Computed values

crystal & symmetry & functional & result & observed \\
\hline
half-Heusler YPdSb & F-43m & PBE & density 7.31 g/cm³; energy above competing phases -144 meV/atom; cohesive energy 4.66 eV/atom & - \\
Sn(BH4)2 & C2 & r²SCAN+rVV10 & density 2.36 g/cm³; cohesive energy 3.12 eV/atom & - \\
FeRu$_4$Si$_3$ & I4$_1$/amd & r²SCAN+rVV10 & density 9.12 g/cm³; cohesive energy 6.34 eV/atom; states at Fermi level 0.21 per eV per atom & - \\
VO(OH)$_2$ & C2/c & r²SCAN+U+rVV10 & density 3.35 g/cm³; energy above competing phases -7 meV/atom & density 3.24 g/cm³ (duttonite) \\